First-principles data

At the SevenNet-l3i5 (machine-learned potential) level, ordered Hf1.5Zr1.5N (space group R-3) (2/2 superlattice) shows a Hill shear modulus of 48.56 GPa, an E_Hill of 130.1 GPa, a ν_VRH of 0.340, a polycrystalline longitudinal elastic wave velocity vl of 4.549 km s⁻¹, a polycrystalline transverse sound velocity of 2.242 km s⁻¹ and an elastic Debye temperature θD of 286.0 K.
According to EAM (force field), intermetallic Ni4CuAu (space group P-3m1) (1/1 superlattice) has a Hill shear modulus of 46.18 GPa, an E_Hill of 124.5 GPa, a stiffness matrix element C11 of 206.4 GPa, a stiffness matrix element C12 of 103.0 GPa, a stiffness matrix element C13 of 90.07 GPa and a stiffness matrix element C33 of 247.0 GPa.
According to PBEsol+D3(BJ), wurtzite cadmium(II) selenide has a Hill shear modulus of 14.02 GPa, an E_Hill of 38.90 GPa, a stiffness matrix element C11 of 77.21 GPa, a stiffness matrix element C12 of 51.11 GPa, a stiffness matrix element C13 of 43.54 GPa and a stiffness matrix element C33 of 88.01 GPa. When it is measured, the shear modulus is 15.3 GPa, the Young's modulus is 50 GPa, the C11 is 74.1 GPa (hexagonal, single crystal, 298 K), the C12 is 45.2 GPa (hexagonal, single crystal, constant electric field), the C13 is 39.26 GPa (wurtzite, single crystal, 298 K, adiabatic) and the C33 is 83.55 GPa (hexagonal, single crystal, 298 K).
According to MACE-MPA-0 (machine-learned potential), Hf3Zr3FeSe2 (hafnium zirconium iron selenide) (space group P-62m) (1/1 superlattice) has a Hill shear modulus of 54.70 GPa, an E_Hill of 145.2 GPa, a stiffness matrix element C11 of 192.2 GPa, a stiffness matrix element C12 of 110.3 GPa, a stiffness matrix element C13 of 114.2 GPa and a stiffness matrix element C33 of 201.3 GPa.